Relaxed structures from a DFT study of tricarbonyl(2,3-dimethylbutadiene)ruthenium adsorbed on amorphous Si3N4 with 4.3 NH2 and 4.3 NH per nm²

They can include metastable forms and reference structures, such as a clean host or a free molecule. Learned potentials proposed many of the starting structures, and made any amorphous part.

A slab (C9H38N46O3RuSi31), relaxed in r2SCAN+rVV10 with the first 39 atoms held:
128
Lattice="10.7284 0 0 0.5929 10.8538 0 0 0 30" pbc="T T F"
H 2.188 4.547 5
H 5.754 2.33 5.18
H 10.494 4.261 5.169
H 3.997 7.335 5.398
H 6.981 8.052 5.417
H 3.483 2.948 5.589
H 6.258 10.457 5.727
H 5.228 4.859 5.786
Si 1.007 4.577 5.898
H 1.956 8.568 6.009
H 10.335 1.802 6.179
N 3.734 6.919 6.282
Si 5.192 1.868 6.478
N 3.711 2.662 6.536
N 8.811 6.255 6.483
H 2.967 10.382 6.474
N 5.474 0.144 6.553
H 8.732 0.884 6.606
H 11.187 8.916 6.608
N 0.959 6.191 6.706
Si 7.428 7.49 6.714
N 8.138 0.096 6.828
Si 4.791 5.75 6.882
Si 2.231 7.385 6.867
N 10.335 8.554 7.019
N 1.193 3.546 7.276
Si 10.277 6.88 7.401
N 3.258 10.443 7.433
Si 10.619 2.415 7.501
N 6.178 6.616 7.522
Si 6.697 0.455 7.707
N 6.376 2.136 7.84
Si 2.889 3.427 7.774
Si 9.291 9.658 7.783
Si 8.696 4.95 7.914
N 7.897 8.588 7.904
N 9.094 3.269 7.985
N 3.942 4.813 8.137
N 2.371 7.853 8.543
Si 2.264 0.795 8.617
N 0.542 1.141 8.562
Si 3.485 9.26 8.629
Si 7.495 3.029 8.839
N 9.8 5.964 8.786
N 7.274 4.742 8.893
N 3.08 2.262 8.999
N 4.98 8.625 8.998
Si 6.637 8.919 9.038
Si 6.423 6.2 9.216
N 7.101 10.532 9.343
N 9.644 10.529 9.31
Si 3.917 5.095 9.822
N 3.428 10.559 9.809
Si 10.524 0.272 9.895
Si 1.967 7.066 10.101
N 7.026 7.594 10.106
N 5.011 6.281 10.244
N 2.293 5.343 10.271
Si 10.039 5.742 10.445
N 7.782 2.459 10.459
Si 8.426 10.342 10.506
Si 3.654 2.447 10.624
N 4.636 3.793 10.603
Si 4.707 7.941 10.616
N 0.967 9.685 10.601
N 10.524 4.106 10.805
N 0.385 7.052 10.759
N 3.037 7.995 11.137
N 4.739 1.267 11.242
N 10.476 1.357 11.271
Si 9.428 2.777 11.271
Si 4.378 10.704 11.264
Si 1.455 4.256 11.386
Si 10.642 8.578 11.413
N 8.967 8.865 11.356
Si 6.447 1.773 11.55
H 5.058 4.055 11.486
N 8.732 6.027 11.511
Si 7.929 7.514 11.539
N 2.224 2.697 11.584
N 5.254 9.274 11.597
Si 2.146 9.367 11.826
N 7.382 0.385 11.895
Si 1.264 1.401 12.225
H 8.586 5.322 12.227
N 2.938 10.833 12.316
H 5.83 9.14 12.421
H 7.871 10.677 12.728
N 6.2 2.807 12.888
N 8.994 3.231 12.892
N 0.863 8.815 12.868
N 1.529 4.965 12.955
N 7.073 7.668 13.046
H 1.072 5.86 13.058
H 6.84 3.538 13.152
H 5.294 2.868 13.323
H 6.396 6.942 13.255
H 8.506 2.516 13.42
H 9.831 3.467 13.416
H 0.978 8.124 13.595
H 1.271 4.349 13.716
N 0.779 1.838 13.83
O 4.539 5.875 13.774
H 7.706 7.744 13.834
H 10.717 1.309 14.177
H 1.53 1.755 14.504
H 3.97 9.903 14.473
C 3.924 6.245 14.67
H 5.497 9.036 14.697
H 2.005 10.083 15.145
C 4.717 9.604 15.207
O 10.91 6.506 15.4
H 5.183 10.518 15.594
C 1.289 6.622 15.688
C 1.877 9.979 16.222
Ru 3.083 6.87 16.276
C 4.16 8.821 16.354
H 0.846 9.678 16.416
H 5.89 7.559 16.537
H 1.428 0.109 16.681
C 2.833 9.003 16.84
C 4.941 7.803 17.004
C 3.258 5.261 17.288
O 3.381 4.321 17.931
C 2.44 8.16 17.938
H 4.954 7.731 18.085
H 1.392 8.191 18.215
H 3.112 8.013 18.775

A slab (C9H38N46O3RuSi31), relaxed in r2SCAN+rVV10 with the first 39 atoms held:
128
Lattice="10.7284 0 0 0.5929 10.8538 0 0 0 30" pbc="T T F"
H 2.188 4.547 5
H 5.754 2.33 5.18
H 10.494 4.261 5.169
H 3.997 7.335 5.398
H 6.981 8.052 5.417
H 3.483 2.948 5.589
H 6.258 10.457 5.727
H 5.228 4.859 5.786
Si 1.007 4.577 5.898
H 1.956 8.568 6.009
H 10.335 1.802 6.179
N 3.734 6.919 6.282
Si 5.192 1.868 6.478
N 3.711 2.662 6.536
N 8.811 6.255 6.483
H 2.967 10.382 6.474
N 5.474 0.144 6.553
H 8.732 0.884 6.606
H 11.187 8.916 6.608
N 0.959 6.191 6.706
Si 7.428 7.49 6.714
N 8.138 0.096 6.828
Si 4.791 5.75 6.882
Si 2.231 7.385 6.867
N 10.335 8.554 7.019
N 1.193 3.546 7.276
Si 10.277 6.88 7.401
N 3.258 10.443 7.433
Si 10.619 2.415 7.501
N 6.178 6.616 7.522
Si 6.697 0.455 7.707
N 6.376 2.136 7.84
Si 2.889 3.427 7.774
Si 9.291 9.658 7.783
Si 8.696 4.95 7.914
N 7.897 8.588 7.904
N 9.094 3.269 7.985
N 3.942 4.813 8.137
N 2.371 7.853 8.543
Si 2.264 0.795 8.617
N 0.543 1.141 8.562
Si 3.485 9.259 8.63
Si 7.495 3.029 8.839
N 9.8 5.964 8.786
N 7.275 4.742 8.893
N 3.08 2.263 8.999
N 4.98 8.625 8.997
Si 6.637 8.919 9.037
Si 6.422 6.2 9.216
N 7.102 10.532 9.342
N 9.645 10.529 9.309
Si 3.918 5.094 9.822
N 3.428 10.559 9.809
Si 10.525 0.272 9.895
Si 1.968 7.066 10.101
N 7.024 7.595 10.107
N 5.011 6.28 10.243
N 2.294 5.342 10.272
Si 10.04 5.742 10.445
N 7.782 2.459 10.459
Si 8.427 10.341 10.505
Si 3.654 2.447 10.625
N 4.637 3.792 10.604
Si 4.709 7.941 10.616
N 0.968 9.685 10.6
N 10.525 4.106 10.806
N 0.386 7.051 10.758
N 3.038 7.995 11.136
N 4.739 1.266 11.242
N 10.476 1.356 11.271
Si 9.428 2.777 11.272
Si 4.379 10.704 11.264
Si 1.456 4.256 11.387
Si 10.643 8.577 11.412
N 8.97 8.864 11.352
Si 6.447 1.772 11.55
H 5.055 4.057 11.487
N 8.732 6.026 11.511
Si 7.931 7.514 11.538
N 2.225 2.696 11.585
N 5.253 9.273 11.598
Si 2.147 9.366 11.826
N 7.381 0.383 11.894
Si 1.264 1.4 12.226
H 8.586 5.322 12.227
N 2.939 10.832 12.317
H 5.844 9.145 12.411
H 7.878 10.679 12.73
N 6.201 2.802 12.892
N 8.994 3.232 12.892
N 0.864 8.815 12.868
N 1.528 4.964 12.957
N 7.081 7.675 13.046
H 1.069 5.858 13.059
H 6.836 3.539 13.151
H 5.292 2.867 13.32
H 6.404 6.952 13.263
H 8.503 2.519 13.419
H 9.831 3.465 13.417
H 0.978 8.124 13.594
H 1.269 4.348 13.717
O 4.556 5.872 13.725
N 0.777 1.835 13.831
H 7.718 7.756 13.831
H 10.713 1.308 14.175
H 1.527 1.749 14.507
H 4.017 9.893 14.46
C 3.966 6.246 14.635
H 5.563 9.06 14.685
C 4.772 9.611 15.194
H 2.061 10.082 15.167
O 10.97 6.519 15.418
H 5.216 10.536 15.581
C 1.354 6.626 15.692
C 1.945 9.97 16.245
Ru 3.156 6.863 16.259
C 4.232 8.815 16.34
H 0.918 9.666 16.449
H 5.965 7.554 16.489
H 1.5 0.097 16.709
C 2.911 8.991 16.844
C 5.022 7.792 16.971
C 3.346 5.246 17.255
O 3.477 4.299 17.886
C 2.532 8.139 17.94
H 5.049 7.71 18.05
H 1.488 8.166 18.232
H 3.215 7.986 18.767
